Computed values

We ran GGA-PBE on a (010)-oriented Ni2GeSi surface (space group Pmc21) (5.6 Å thick layer) (remark: doubtful: it includes the strain energy of another functional's geometry) and found that its surface energy per unit area is 1.89 J m⁻².
When a (001)-oriented ε-Ti2N surface (space group P42/mnm) (6.0 Å thick layer) is calculated with PET-MAD-S 1.6 (machine-learned potential), the surface energy per unit area is 2.94 J m⁻².
When a (101) slab of cooperite (PtS) (15.3 Å thick layer) is calculated with GGA-PBEsol (remark: doubtful: it includes the strain energy of another functional's geometry), the surface energy per unit area is 0.95 J m⁻².
When a (101)-oriented α-Pt2Si surface (9.9 Å thick layer) is calculated with MACE-MPA-0 (machine-learned potential) (remark: doubtful), the surface energy per unit area is 1.39 J m⁻².